First-principles data

formula	space group	functional	Sommerfeld coefficient γ in r2SCAN [mJ/(mol K²)]
ZrHf₃O	Cm	r2SCAN with the coupling to phonons	8.68
Bi₂ZnZr₆	P6̄2m	r2SCAN with the coupling to phonons	11.50